We ran HISS on HfNb3C2N2(010) in Cm (7.7 Å film) and found that its average DOS within approximately ±0.2 eV of the Fermi level is 0.284 states/eV per atom.

We ran r2SCAN+rVV10 on a (100)-oriented surface of niobium chromium nitride (Nb4CrN5) in I4/m (10.3 Å film) (remark: doubtful) and found that its average DOS within approximately ±0.2 eV of the Fermi level is 0.328 states/eV per atom.

When ScPd4Ga2Al intermetallic in R-3m is calculated with HSE12, the average DOS within approximately ±0.2 eV of the Fermi level is 0.321 states/eV per atom.

We ran HSE06 hybrid DFT on a (110)-oriented surface of Hf4RuZn3 intermetallic in P4/mmm (4.6 Å film) and found that its average DOS within approximately ±0.2 eV of the Fermi level is 0.833 states/eV per atom.

When a free-standing 2D crystal of copper molybdenum chloride (Cu2MoCl6) in R3 (1 layer) is calculated with vdW-DF2, the average DOS within approximately ±0.2 eV of the Fermi level is 0.565 states/eV per atom, the spin polarization near the Fermi level is 100 % and the highest spin moment of any atom is 1.726 Bohr magnetons.

We ran HSE06 hybrid DFT on Ca2Pd6Sb in C2/m and found that its average DOS within approximately ±0.2 eV of the Fermi level is 0.376 states/eV per atom.

When a (11-20)-oriented surface of CaZnPb intermetallic in P6_3mc (11.8 Å film) is calculated with DFT-LDA, the average DOS within approximately ±0.2 eV of the Fermi level is 0.205 states/eV per atom.

We ran DFT-LDA on a (110)-oriented surface of magnesium ruthenium iridium germanide (MgRuIrGe) in F-43m (6.4 Å film) and found that its average DOS within approximately ±0.2 eV of the Fermi level is 0.882 states/eV per atom.